Calculated properties

Q: What does r2SCAN give for PtNi6Zn2(100) in C2/m, #12 (15.1 Å thick layer)?
A: The average nearest-neighbor distance is 2.450 Å, the extent of the slab's atomic coordinates along the surface normal is 13.93 Å and the shortest interatomic distance is 2.332 Å.

Q: What does r2SCAN+D3(BJ) give for a sheet of Hf3PtS4Te4 in P2/m, #10 (2L)?
A: The average nearest-neighbor distance is 2.624 Å, the thickness d from the bottommost to the topmost atom is 10.29 Å and the average interlayer spacing is 6.638 Å.